When Al6NP4As (P3m1) is calculated with GFN1-xTB (tight binding), the Hill shear modulus is 33.41 GPa, the modulus of elasticity (Hill average) is 86.59 GPa, the C11 is 123.8 GPa, the C12 is 50.80 GPa, the C13 is 38.10 GPa and the C33 is 134.9 GPa.
When NbTi7C4 (R3m, No. 160) is calculated with GFN1-xTB (tight binding), the Hill shear modulus is 89.00 GPa, the modulus of elasticity (Hill average) is 232.4 GPa, the C11 is 315.0 GPa, the C12 is 143.1 GPa, the C13 is 134.3 GPa and the C33 is 339.9 GPa.
When Mo5Ta4 (P-3m1, No. 164) is calculated with EAM (force field), the Hill shear modulus is 92.93 GPa, the modulus of elasticity (Hill average) is 245.2 GPa, the C11 is 357.2 GPa, the C12 is 167.2 GPa, the C13 is 157.4 GPa and the C33 is 356.6 GPa.
We ran PET-OMat-S (machine-learned potential) on Ir2WTiY (I-4m2, No. 119) and found that its Hill shear modulus is 53.31 GPa, its modulus of elasticity (Hill average) is 144.5 GPa, its C11 is 243.9 GPa, its C12 is 121.2 GPa, its C13 is 130.5 GPa and its C33 is 242.0 GPa.
When CdSr2I6 (P-31m, No. 162) is calculated with PET-OMat-S+D3(BJ) (machine-learned potential), the Hill shear modulus is 6.10 GPa, the modulus of elasticity (Hill average) is 15.76 GPa, the C11 is 27.41 GPa, the C12 is 8.48 GPa, the C13 is 7.12 GPa and the C33 is 16.48 GPa.
When AlBa2Te4 (P21/m, No. 11) is calculated with PET-OMat-S (machine-learned potential), the Hill shear modulus is 12.54 GPa, the modulus of elasticity (Hill average) is 32.03 GPa, the Voigt-Reuss-Hill Poisson ratio ν_VRH is 0.278, the aggregate compressional wave velocity VP is 2.833 km s⁻¹, the polycrystalline shear wave velocity is 1.572 km s⁻¹ and the Debye temperature from elastic constants is 155.1 K.
When Ca3VO4 (Cmmm) is calculated with PBEsol (remark: not the ground state), the Hill shear modulus is 86.87 GPa, the modulus of elasticity (Hill average) is 212.9 GPa, the highest zone-center phonon frequency of the computed cell is 502.3 1/cm, the highest spin moment of any atom is 2.254 μ_B, the Voigt-Reuss-Hill Poisson ratio ν_VRH is 0.226 and the aggregate compressional wave velocity VP is 7.860 km s⁻¹.
When BeCd2ZnSe4 (R3m) is calculated with PET-MAD-S 1.6 (machine-learned potential), the Hill shear modulus is 21.54 GPa, the modulus of elasticity (Hill average) is 57.15 GPa, the C11 is 81.37 GPa, the C12 is 37.72 GPa, the C13 is 35.93 GPa and the C33 is 117.4 GPa.
When CsLi2Bi (Pmmn) is calculated with PBEsol, the Hill shear modulus is 9.39 GPa, the modulus of elasticity (Hill average) is 23.34 GPa, the highest zone-center phonon frequency of the computed cell is 374.0 1/cm, the Voigt-Reuss-Hill Poisson ratio ν_VRH is 0.243, the aggregate compressional wave velocity VP is 2.466 km s⁻¹ and the polycrystalline shear wave velocity is 1.437 km s⁻¹.
When In2STeSe (Cc, No. 9) is calculated with PET-OMAD-S+D3(BJ) (machine-learned potential), the Hill shear modulus is 17.59 GPa, the modulus of elasticity (Hill average) is 44.70 GPa, the highest zone-center phonon frequency of the computed cell is 329.3 1/cm, the formation energy referenced to the Imm2 phases of In2STe2 and In2SSe2 is 1.503 meV atom⁻¹, the Voigt-Reuss-Hill Poisson ratio ν_VRH is 0.270 and the aggregate compressional wave velocity VP is 3.162 km s⁻¹.
We ran rVV10 on VHfI6 (P-31m, No. 162) (remark: not the ground state) and found that its Hill shear modulus is 8.75 GPa, its modulus of elasticity (Hill average) is 22.15 GPa, its C11 is 27.75 GPa, its C12 is 7.77 GPa, its C13 is 6.49 GPa and its C33 is 48.56 GPa.
When HgMgS2 (R3m, No. 160) is calculated with PET-OMAD-S (machine-learned potential), the Hill shear modulus is 15.28 GPa, the modulus of elasticity (Hill average) is 42.08 GPa, the C11 is 84.01 GPa, the C12 is 48.48 GPa, the C13 is 41.17 GPa and the C33 is 82.95 GPa.
When Al2RuRh (Fm-3m, No. 225) is calculated with PET-OMAD-S (machine-learned potential), the Hill shear modulus is 114.4 GPa, the modulus of elasticity (Hill average) is 287.7 GPa, the C11 is 343.2 GPa, the C12 is 124.6 GPa, the C44 is 118.0 GPa and the Voigt-Reuss-Hill Poisson ratio ν_VRH is 0.257.
When PtW5 (Cmmm, No. 65) is calculated with EAM (force field) (remark: doubtful: it relaxed to a cell whose proportions differ from the given one's by over 8%), the Hill shear modulus is 126.9 GPa, the modulus of elasticity (Hill average) is 329.7 GPa, the Voigt-Reuss-Hill Poisson ratio ν_VRH is 0.299, the aggregate compressional wave velocity VP is 4.803 km s⁻¹, the polycrystalline shear wave velocity is 2.572 km s⁻¹ and the Debye temperature from elastic constants is 338.9 K.
When Al3CuTi2 (Cmmm, No. 65) is calculated with EAM (force field) (remark: doubtful: it relaxed to a cell whose proportions differ from the given one's by over 8%), the Hill shear modulus is 33.05 GPa, the modulus of elasticity (Hill average) is 86.67 GPa, the Voigt-Reuss-Hill Poisson ratio ν_VRH is 0.311, the aggregate compressional wave velocity VP is 5.433 km s⁻¹, the polycrystalline shear wave velocity is 2.844 km s⁻¹ and the Debye temperature from elastic constants is 373.8 K.
We ran LDA on PbHgO3 (R3c, No. 161) and found that its Hill shear modulus is 42.65 GPa, its modulus of elasticity (Hill average) is 115.7 GPa, its C11 is 239.7 GPa, its C12 is 144.8 GPa, its C13 is 99.19 GPa and its C33 is 134.6 GPa.